Computed values

compound, symmetry, measured, theory, result
tetragonal SrLaC₄, "I4₁/amd, No. 141", -, r²SCAN, reflectance difference between polarizations at 633 nm 62 points; avg. imaginary dielectric constant from band-to-band transitions (800–2500 nm) 11.6; ⟨σ_abs⟩/V over the 700–1350 nm band for a small sphere in H₂O 35.1 μm² per μm³; ⟨σ_abs⟩/V over the 400–700 nm band for a small sphere in H₂O 15.8 μm² per μm³
orthorhombic ZnGa₂GeN₄, "Cmc2₁, No. 36", -, r²SCAN, rigidity modulus 108 GPa; modulus of elasticity 273 GPa
(110) orthorhombic ErMn₄Fe₂Sn₆ surface, "Cmm2, No. 35", -, r²SCAN, surface energy per unit area 1.00 J/m2
La2Pt2O7, Fd-3m, -, r²SCAN, mass density 8.85 g cm⁻³; ΔE vs. competing phases 1 meV/atom; atomisation energy per atom 5.68 eV atom⁻¹
MnP-type NiSi, Pnma, density 5.86 g/cm³ (B31 (MnP type)), r²SCAN, mass density 6.06 g cm⁻³; ΔE vs. competing phases -30 meV/atom; atomisation energy per atom 5.12 eV atom⁻¹; density of states at the Fermi energy 0.25 per eV per atom
C2F6, R-3, -, r²SCAN+rVV10, ΔHf -1.84 eV atom⁻¹
Zn3BeSe4, I-42m, -, G0W0 with spin-orbit coupling, computed E_gap 3.34 eV
Ca2Fe2N3, C2/m, -, r²SCAN, mass density 4.20 g cm⁻³; ΔE vs. competing phases 6 meV/atom; atomisation energy per atom 4.71 eV atom⁻¹
orthorhombic CaRh₂O₄, "Pnma, No. 62", -, r²SCAN, rigidity modulus 88 GPa; modulus of elasticity 230 GPa
cubic ZnNb₄S₈, "F4̄3m, No. 216", -, r²SCAN+rVV10, rigidity modulus 46 GPa; modulus of elasticity 118 GPa
orthorhombic NdCrS₃, "Pnma, No. 62", -, "r²SCAN, without spin-orbit coupling, averaged at 300 K, over all directions", mean hole effective mass mh* 0.57 mₑ
tetragonal Ba₃Sn₂S₃, "I4/mmm, No. 139", -, r²SCAN+rVV10, ΔHf -1.63 eV atom⁻¹